With rev-vdW-DF2, we obtain for solid Co2(C8H17N2)4 (C8H17N2 has SMILES CC[N-]C(C)=NC(C)(C)C) (molecular crystal, space group P21/c, 4 formula units per primitive cell) a mean Co-N bond length of 2.033 Å, a shortest intermolecular H-H contact of 2.12 Å, a shortest intermolecular C-H contact of 2.75 Å and a shortest intermolecular C-C contact of 3.58 Å.